γ-cesium tetrafluoroaluminate by r²SCAN → Cs 5p electron count per atom (filled states) 5.9, occupied Cs 5p band center relative to the valence band maximum -4.42 eV, Al 3p electron count per atom (filled states) 0.5, occupied Al 3p band center relative to the valence band maximum -3.83 eV, F 2p electron count per atom (filled states) 5.7, occupied F 2p band center relative to the valence band maximum -1.95 eV